Simulation summary

At the r2SCAN meta-GGA level, nitrogen substituting for oxygen in amorphous InGaZnO$_4$ with a low density of 5.24 g/cm³ (4-fold O site, pre-defect distances 1.99/2.00 Å to Zn and 2.05/2.16 Å to In) (remark: a learned potential made the glass; not checked against measurements, and a related check on crystals missed; one site in one model) shows an O vacancy filling energy relative to ½N$_2$ (q = 0 empty, q = -1 filled, E$_F$ at the CBM, negative if exothermic) of 0.61 eV and an O vacancy filling energy relative to ½N$_2$ (q = +2 empty, q = -1 filled, E$_F$ at the CBM, negative if exothermic) of 0.78 eV.